Simulation summary

When Ta2O5 (space group Cmmm) (under -1% of biaxial strain in the (001) plane) is calculated with PBEsol, the lattice parameter a is 3.807 angstrom, the lattice constant b is 12.89 angstrom and the lattice constant c is 3.870 angstrom. We ran LDA on CdO (space group Fm-3m) and found that its electronic density of states near the Fermi level (within about 0.4 eV) is 0.058 states/eV per atom. When the (11-20) surface of CrNiTe2 (space group P-3m1) (6.0 Å film) is calculated with PBE (remark: doubtful), the surface energy σ is 0.5 J m-2. When a neutral Se vacancy (site 2 of 4) in ordered W<sub>0.25</sub>Mo<sub>0.75</sub>Se<sub>2</sub> (space group Pmm2) (simulation box of 24 atoms) is calculated with GFN1-xTB (tight binding) (remark: doubtful: it relaxed to a cell whose proportions differ from the given one's by over 8%), the theoretical E<sub>LUMO</sub> − E<sub>HOMO</sub> is 0.096 eV. When a sheet of Hf2ZrSe2S4 is calculated with PBEsol, the EA is 5.2 eV. When a (10-10)-oriented ZrTa<sub>2</sub>C<sub>3</sub> surface (space group P-3m1) (film 8.3 angstroms in thickness) is calculated with r2SCAN, the surface energy σ is 3.7 J m-2. We ran LDA on the (0001) surface of rhombohedral Sb (space group R-3m) (11.0 Å film) (remark: doubtful: it includes the strain energy of another functional's geometry) and found that its surface energy σ is 0.3 J m-2. We ran SCAN on the (11-20) surface of Ga2AlP2As (space group P3m1) (4.0 Å film) and found that its ionization potential (IP) is 5.9 eV. We ran PBE on Pd on the Cu site (site 1 of 3) in Ag<sub>3</sub>Cu<sub>3</sub>AlSn (space group Pm) (1 of 12 replaced) and found that its electronic density of states near the Fermi level (within about 0.4 eV) is 0.295 states/eV per atom. When Pd<sub>3</sub>Pt<sub>2</sub>NiGe<sub>3</sub> (space group Pm) is calculated with r2SCAN, the ΔE<sub>f</sub> is -0.5 eV/atom. When a neutral Al vacancy (next to 4 As) in Ga<sub>2</sub>AlNAs<sub>2</sub> (space group Pm) (simulation box of 24 atoms) is calculated with r2SCAN, the average outward relaxation of the first-neighbor shell around the defect is -0.296 angstrom and the maximum displacement of a host atom from its unrelaxed position is 0.529 angstrom. We ran EAM (force field) on Ag3PtAu2 (space group C2) and found that its bulk elastic modulus is 150 GPa. When VWN2 (space group Imm2) is calculated with PBEsol, the electronic density of states near the Fermi level (within about 0.4 eV) is 0.480 states/eV per atom. When Ta<sub>3</sub>Mo<sub>3</sub>N<sub>4</sub> (space group P4mm) is calculated with PBEsol, the lattice parameter a is 3.018 angstrom and the lattice constant c is 12.49 angstrom. We ran PBE on a (11-20)-oriented ordered Li<sub>2</sub>S<sub>0.5</sub>Se<sub>0.5</sub> surface (space group R-3m) (film 6.2 angstroms in thickness) and found that its surface energy σ is 0.5 J m-2. When Al substituting for Si (next to 3 Co, 1 Ni and 6 Si) in CoNi2Si6 (space group P-3m1) (1 in 24) is calculated with PBEsol (remark: doubtful), the energy of substitution is -0.1 eV. When Sn on the Sb site in a sheet of BiSbTe<sub>3</sub> (1 of 4 replaced) is calculated with HSE03 (remark: doubtful: a missing or small moment may come from starting with too little spin, or none), the total magnetization of the cell is 0.000 μ_B and the largest on-site spin moment is 0.000 μ_B. We ran HSE06@PBE on a 2D sheet of Ga<sub>4</sub>Te<sub>2</sub>SeS (space group Cm) (number of layers: 1) and found that its theoretical VBM–CBM gap is 2.2 eV. We ran PBE0@PBE on a 2D sheet of SnPb<sub>3</sub>O<sub>4</sub> (space group I4mm) (number of layers: 2) and found that its theoretical VBM–CBM gap is 3.0 eV. When a 2D sheet of Hf<sub>2</sub>ZrS<sub>3</sub>Se<sub>3</sub> (space group Cm) (number of layers: 2) is calculated with PBE+D3(BJ), the ionization potential (IP) is 5.7 eV. When a (11-20)-oriented wurtzite gallium(III) arsenide surface (space group P6<sub>3</sub>mc) (film 10.1 angstroms in thickness) is calculated with HSE06@PBE, the theoretical VBM–CBM gap is 1.7 eV. In the lab, GaAs (phase not stated) shows a band gap of 1.43 eV (low-temperature grown). When the (100) surface of NbWO4 (space group Cmmm) (10.5 Å film) is calculated with r2SCAN, the WF is 4.6 eV. We ran SCAN on a substitutional Al impurity in BC8 carbon (1 of 32 replaced) and found that its total magnetization of the cell is 1 μ_B and its largest on-site spin moment is 0.224 μ_B. We ran PBEsol on a (001)-oriented NiFe surface (space group Pmma) (film 17.2 angstroms in thickness) and found that its WF is 4.6 eV.